DFT results

pseudomorphic Ti/Pt(111)
functional: RPBE
remark: the same calculation in r2SCAN+rVV10 missed its lab check on wetting
formation energy per atom of monolayer 1 relative to the unstrained bulk metal (negative = wetting): -0.51 eV
energy cost per atom of growing monolayer 2 from strain-free bulk metal: -0.11 eV
energy cost per atom of growing monolayer 3 from strain-free bulk metal: 0.15 eV
formation energy of the first monolayer per unit area, from the bulk metal and the bare substrate: -1.19 J m⁻²
E_b per atom at 1 ML vs. free atoms (positive = bound): 5.33 eV
subsurface burial energy of the first monolayer, per atom (negative if burial is favored): -1.51 eV

4H-silicon carbide, magnesium–vacancy defect pair (Mg_Si–V_C), hk configuration, Si(h) and C(k) sites, total magnetic moment 1 μ_B for q = +1 and 0 μ_B for q = 0
functional: HISS
remark: such values missed their lab check
E_em^vert (e⁻ capture, initial q = +1): 2.55 eV
vertical absorption energy for exciting an electron from the defect at charge 0 to the conduction band: 3.53 eV
E_em^vert (h⁺ capture, initial q = 0): 0.15 eV
E_abs for hole photoemission to the valence band from q = +1 (vertical): 1.13 eV

gas-phase reaction Si(CH3)3(OCH3) + cyclo[OSiH2OSiH2OSiH2] → Si(CH3)3(OSiH2OSiH2OSiH2OCH3), second reactant: a molecular model of a siloxane ring of three Si; surface modeled: silica
functional: transition-state theory with Eckart tunneling on ωB97M-V//ωB97X-D3(BJ)
remark: not checked against measurements
common logarithm of the high-pressure limiting rate coefficient in cm³ molecule⁻¹ s⁻¹ at 100 °C: -29.8
common logarithm of the high-pressure limiting rate coefficient in cm³ molecule⁻¹ s⁻¹ at 200 °C: -26.9
common logarithm of the high-pressure limiting rate coefficient in cm³ molecule⁻¹ s⁻¹ at 300 °C: -25.0
common logarithm of the high-pressure limiting rate coefficient in cm³ molecule⁻¹ s⁻¹ at 400 °C: -23.6

β-RuP4 (P-1)
functional: rev-vdW-DF2
relative energy of a competing P21/c phase (this structure = 0): 0.014 eV per atom

P42/nmc tetragonal ZrO2 containing 12.5% tellurium on the metal sites, relaxed lattice parameters and positions (zero stress), one Zr28Te4O64 SQS, no configurational averaging
functional: r2SCAN+rVV10
effective coordination number (ECN) of Te: 4.1
average bond length of Te: 2.031 Å
effective coordination number (ECN) of Zr: 6.4
average bond length of Zr: 2.147 Å
effective coordination number (ECN) of O: 3.1
average bond length of O: 2.136 Å

Ru(0001) (clean surface), tricarbonyl(1,3-cyclohexadiene)ruthenium adsorbed on a full inhibitor layer of bis(dimethylamino)dimethylsilane (bound by SiMe2(NMe2)2 → SiC6H17N2* + ½ H2; 1.9 per nm²), less one molecule per cell,, at a gas pressure of 10 Pa, in a 1.57 nm² simulation cell
functional: transition-state theory on optB88-vdW//r2SCAN+rVV10
remark: not checked against measurements; with estimated vibrations
lg θ_eq for molecular adsorption at 250 °C, with no reactions considered: 0.0

BO adsorbed at the Si-terminated (011) face of MnP-structured RhSi, with axes b < a < c
functional: rev-vdW-DF2
remark: this method missed its lab check
formation energy referenced to gas-phase BH3, H2O and H2: -2.12 eV

LuPd2Si2 (I4/mmm, tetragonal), r²SCAN geometry
functional: HSE06
G/A (ballistic) across (001): 0.832 ×10¹⁵ S/m²
G/A (ballistic) across (100): 0.576 ×10¹⁵ S/m²
G/A (ballistic) across (110): 0.549 ×10¹⁵ S/m²
G/A (ballistic) across (101): 0.630 ×10¹⁵ S/m²
G/A (ballistic) across (111): 0.573 ×10¹⁵ S/m²

CH3⁻ formation by electron attachment to gas-phase CH3Br with loss of a neutral bromine atom
functional: r2SCAN-D4//ωB97X-D3(BJ)
remark: not checked against measurements
thermodynamic energy threshold E_thr at 0 K: 2.95 eV

PO adsorbed on Ir(111)
functional: optB88-vdW//rev-vdW-DF2
remark: the same calculation in rev-vdW-DF2 missed its lab check
formation energy referenced to gas-phase H2O, PH3 and H2: -2.18 eV

CCN adsorbed on Rh(111)
functional: rev-vdW-DF2
d(C_ads–Rh_surf), shortest: 1.99 Å
internal C-C bond length of the adsorbate: 1.40 Å
d_C–N of the adsorbed species: 1.17 Å

a-Si3N4 with an areal density of 4.3 per nm² for NH2 and 4.3 per nm² for NH, reaction N-H* + MoO2Cl2 → N-MoO2Cl* + HCl at a full inhibitor layer of acetylacetone (enol) (bound by Hacac + NH2* → C5H7O2* + NH3; 3.4 per nm²), less one molecule per cell,, at a gas pressure of 10 Pa, in a 1.16 nm² simulation cell
functional: transition-state theory on r2SCAN+rVV10
remark: not checked against measurements; its edge-sharing tetrahedra may be unusually reactive; one patch of a glass that a learned potential made; the slab has a lower form; with estimated vibrations
lg(r_net / s⁻¹) per site, competing pathways excluded, T = 250 °C: -2.4
lg(r_net / s⁻¹) per site, competing pathways excluded, T = 400 °C: -2.2
lg(r_net / s⁻¹) per site, competing pathways excluded, T = 550 °C: -2.0

IrAl (Pm-3m, cubic), unsupported (100) film with a thickness of 3.14 nm, made, 21 atomic planes thick, aluminum outermost on each side
functional: r2SCAN
remark: not checked against measurements; magnetic here, unlike the bulk, perhaps spuriously
excess energy with respect to bulk at 0 K with metallic aluminum as the reference for surplus atoms: 0.087 eV per atom
excess energy normalised by nominal surface area (T = 0 K, extra atoms referred to aluminum metal): 1.64 J m⁻²

bare TiN(100) surface, TiCl4 adsorbed on a full inhibitor layer of acetylacetone (enol) (bound by Hacac → C5H7O2* + ½ H2; 3.4 per nm²), at a gas pressure of 10 Pa, in a 1.78 nm² simulation cell
functional: transition-state theory on optB88-vdW//r2SCAN+rVV10
remark: not checked against measurements; the adsorbed precursor is ionized, so this holds only at about one per cell; with estimated vibrations
lg θ_eq for molecular adsorption at 250 °C, with no reactions considered: -3.6

surface reaction (CH3)3CNH2_ads → CH3C(CH2)(CH3)NH2_ads + H_ads on single-crystal W(110)
functional: rev-vdW-DF2
remark: not checked against measurements
surface reaction energy ΔE, each adsorbate in its own cell: -0.66 eV

the gas-phase ion-pair formation e⁻ + SiMe(OEt) → SiMe⁺ + OEt⁻ + e⁻
functional: B2GP-PLYP-D3(BJ)//ωB97X-D3(BJ)
remark: not checked against measurements
thermodynamic energy threshold E_thr at 0 K: 10.05 eV

amorphous SiO2 with 4.1 OH per 100 Å² of surface, reaction [C6H4N3]* + Ru(tmm)(CO)3 → [C6H4N3]Ru(tmm)(CO)2* + CO (Ru(tmm)(CO)3 = tricarbonyl(trimethylenemethane)ruthenium) at a full inhibitor layer of benzotriazole (bound by benzotriazole + OH* → C6H4N3* + H2O; 2.1 per nm²), less one molecule per cell,, surface cell area 1.45 nm²
functional: ωB97M-V//r2SCAN+rVV10
remark: not checked against measurements; one patch of a glass that a learned potential made; the reference layer relaxed to a lower form; the slab has a lower form
energy change of reaction from isolated reactants to adsorbed products: 0.41 eV
ΔE_rxn (separated reactants → separated products): 0.61 eV

bare MgO(100) surface, reaction Mg* + HfCl4(g) → [1 Hf in Mg's place, with 2 Cl adsorbed]* + MgCl2(g) at a top Mg atom (originally bonded to 5 O), 1.41 nm² supercell
functional: ωB97M-V//r2SCAN+rVV10
remark: not checked against measurements
conversion energy ΔE_conv: -1.36 eV

AuCd-type MoIr
functional: RPBE
remark: not checked against measurements; the phonons aren't converged
electron-phonon coupling constant λ: 0.507
electron–phonon transport coupling parameter λ_tr for current along a: 0.516
b-axis transport EPC constant: 0.545
λ_tr,c: 0.429
logarithmic average phonon frequency ω_log: 19.3 meV

Cu(111) (clean surface), reaction SiMe2(tBu)(NMe2) → C8H20NSi* + H* (by C-H scission; SiMe2(tBu)(NMe2) = (tert-butyl)(dimethylamino)dimethylsilane), at a gas pressure of 10 Pa, in a 0.88 nm² simulation cell
functional: transition-state theory on r2SCAN+rVV10
remark: this method missed its lab check on sticking probabilities; assumes that the H is carried off
lg(r_net / s⁻¹) per site, competing pathways excluded, T = 150 °C: -0.9
lg(r_net / s⁻¹) per site, competing pathways excluded, T = 250 °C: -1.1
lg(r_net / s⁻¹) per site, competing pathways excluded, T = 350 °C: -1.1
lg(r_net / s⁻¹) per site, competing pathways excluded, T = 450 °C: -1.2

isolated neutral Mg–Ar diatomic system, lowest state found, referenced to the free atoms
functional: scalar-relativistic Hartree-Fock
remark: not checked against measurements
pair potential V(r) at r = 2.6 Å: 0.747 eV
pair potential V(r) at r = 2.8 Å: 0.519 eV
pair potential V(r) at r = 3 Å: 0.357 eV
pair potential V(r) at r = 3.25 Å: 0.220 eV
pair potential V(r) at r = 3.5 Å: 0.132 eV
pair potential V(r) at r = 3.75 Å: 0.078 eV

the gas-phase dissociation [(LiH)2]⁻ (rearranged) → LiH⁻ + LiH
functional: ωB97M-V//ωB97X-D3(BJ)
remark: not checked against measurements; the ion is at best metastable
ΔE_diss(0 K): 1.68 eV

amorphous InGaZnO4, Ga atom (bonded to 4 O; to 5 O without the defect; 2.41 Å from the defect) at an O vacancy (charge 0; the missing O was bonded to 2 Ga and 2 Zn; nearest metals Ga at 1.4 Å, Zn at 1.6 Å, Zn at 2.3 Å, Ga at 2.4 Å and Zn at 3.5 Å)
functional: LAK on r2SCAN geometries
remark: such values missed their lab check; a learned potential made the glass
⁷¹Ga NMR quadrupolar coupling parameter C_Q: 19.1 MHz

substitutional Ga on one Si site 0.4 Å below the Si-terminated TaSi2(10-12) surface
functional: RPBE on rescaled rev-vdW-DF2 geometries
remark: the same calculation in rev-vdW-DF2 missed its lab check on pure metals
substitutional incorporation energy (Ga source: gaseous GaH3 minus 3/2 H2, Si sink: crystalline Si): -1.07 eV
segregation energy E_seg with respect to the same type of site at a depth of 4.2 Å (negative if this site is favoured): -0.48 eV